Simulation summary

1. TaNiSi2 [Pmn21]: PET-OMat-S (machine-learned potential) shear modulus (Hill average) 52.06 GPa, Young's modulus (Hill average) 142.4 GPa, Poisson's ratio (Hill average) 0.367, longitudinal speed of sound in a polycrystal 5.204 km/s, transverse speed of sound in a polycrystal 2.384 km/s, elastic Debye temperature 336.7 K